Simulation summary

ordered Ge0.5Si2.5N4 (R-3m), neutral silicon vacancy (4-fold site), 28-atom cell by DFT-PBEsol => average nearest-neighbor outward relaxation at the defect site 0.191 angstrom, maximum host-atom displacement 0.227 angstrom
Ga2NP (P3m1), neutral Ga-on-P antisite, 36-atom cell by DFT-PBEsol => average nearest-neighbor outward relaxation at the defect site 0.062 angstrom, maximum host-atom displacement 0.157 angstrom
GeBi2Te4 (R3m), neutral Ge-on-Bi antisite (site 2 of 2), 28-atom cell by r2SCAN+rVV10 => average nearest-neighbor outward relaxation at the defect site -0.096 angstrom, maximum host-atom displacement 0.258 angstrom
wurtzite zinc monoselenide (P63mc), neutral zinc vacancy, under +2% of biaxial strain in the (0001) plane, 36-atom cell by DFT-PBE => average nearest-neighbor outward relaxation at the defect site -0.044 angstrom, maximum host-atom displacement 0.120 angstrom
Pt3TeSSe4 (Cm), neutral antisite sulfur on the selenium sublattice (site 4 of 4), 27-atom cell by DFT-PBEsol => average nearest-neighbor outward relaxation at the defect site -0.024 angstrom, maximum host-atom displacement 0.036 angstrom
rucklidgeite (PbBi2Te4), neutral bismuth vacancy, 28-atom cell by rev-vdW-DF2 => average nearest-neighbor outward relaxation at the defect site -0.040 angstrom, maximum host-atom displacement 0.277 angstrom
Na2Zn3Te4 (sodium zinc telluride) (P-43m), neutral sodium vacancy (site 2 of 2), 36-atom cell by DFT (LDA) => average nearest-neighbor outward relaxation at the defect site -0.373 angstrom, maximum host-atom displacement 0.373 angstrom
Ta4CN (P-3m1), neutral nitrogen vacancy, 24-atom cell by DFT-PBEsol => average nearest-neighbor outward relaxation at the defect site -0.004 angstrom, maximum host-atom displacement 0.018 angstrom
ordered In0.5Ga0.5P0.25As0.75 (Pmm2), neutral arsenic vacancy (site 1 of 3), 32-atom cell by DFT-PBE => average nearest-neighbor outward relaxation at the defect site -0.091 angstrom, maximum host-atom displacement 0.567 angstrom
InGaO3 (indium gallium oxide) (R-3), neutral gallium vacancy, 40-atom cell by DFT-PBE => average nearest-neighbor outward relaxation at the defect site 0.218 angstrom, maximum host-atom displacement 0.320 angstrom
GeSi2N4 (Cc), neutral Ge vacancy, 28-atom cell by DFT-PBE => average nearest-neighbor outward relaxation at the defect site 0.015 angstrom, maximum host-atom displacement 0.100 angstrom
ordered Mg0.4Zn0.6O (R3m), neutral zinc vacancy (site 2 of 3), 30-atom cell by DFT-PBE => average nearest-neighbor outward relaxation at the defect site 0.243 angstrom, maximum host-atom displacement 0.264 angstrom
In4Al2As3Sb3 (P1), neutral Al vacancy (next to 3 As and 1 Sb), 24-atom cell by DFT-PBEsol => average nearest-neighbor outward relaxation at the defect site -0.280 angstrom, maximum host-atom displacement 0.741 angstrom
SnGe2 (tin germanide) (P3m1), neutral tin vacancy (site 2 of 2), 24-atom cell by DFT (r2SCAN) => average nearest-neighbor outward relaxation at the defect site -0.754 angstrom, maximum host-atom displacement 2.452 angstrom
Zr2TiPtSi4 (zirconium titanium platinum silicide) (Pm), neutral titanium vacancy, 32-atom cell by DFT-PBE => average nearest-neighbor outward relaxation at the defect site -0.013 angstrom, maximum host-atom displacement 0.183 angstrom
magnesite (magnesium carbonate) (R-3c), neutral carbon vacancy, 30-atom cell by DFT-PBEsol => average nearest-neighbor outward relaxation at the defect site -0.058 angstrom, maximum host-atom displacement 0.059 angstrom
Na2SrCdSb2 (sodium strontium cadmium antimonide) (Pmc21), neutral cadmium vacancy, 24-atom cell by DFT (r2SCAN) => average nearest-neighbor outward relaxation at the defect site 0.018 angstrom, maximum host-atom displacement 0.284 angstrom
YSc4N5 (C2/m), neutral Sc vacancy (site 1 of 2), 30-atom cell by DFT (r2SCAN) => average nearest-neighbor outward relaxation at the defect site 0.173 angstrom, maximum host-atom displacement 0.211 angstrom
intermetallic PtCu4 (Immm), neutral antisite platinum on the copper sublattice (next to 8 Cu and 4 Pt), 35-atom cell by DFT-PBEsol => average nearest-neighbor outward relaxation at the defect site 0.039 angstrom, maximum host-atom displacement 0.077 angstrom
CoNi2Si6 (cobalt nickel silicide) (P-3m1), neutral antisite nickel on the silicon sublattice (next to 1 Co and 3 Ni), 36-atom cell by DFT-PBEsol => average nearest-neighbor outward relaxation at the defect site 0.119 angstrom, maximum host-atom displacement 0.157 angstrom
ordered Hf0.75Zr0.25O2 (P1), neutral hafnium vacancy (site 1 of 3), 36-atom cell by DFT-PBEsol => average nearest-neighbor outward relaxation at the defect site 0.202 angstrom, maximum host-atom displacement 0.643 angstrom
α-cristobalite silicon(IV) oxide, neutral silicon vacancy, 24-atom cell by DFT (LDA) => average nearest-neighbor outward relaxation at the defect site -0.255 angstrom, maximum host-atom displacement 0.611 angstrom
ordered K0.8Na0.2Cl (C2/m), neutral potassium vacancy (site 2 of 2), 30-atom cell by DFT-PBEsol => average nearest-neighbor outward relaxation at the defect site 0.131 angstrom, maximum host-atom displacement 0.185 angstrom
V2TaMoC4 (C2/m), neutral Mo-on-V antisite, 32-atom cell by DFT-PBEsol => average nearest-neighbor outward relaxation at the defect site 0.047 angstrom, maximum host-atom displacement 0.068 angstrom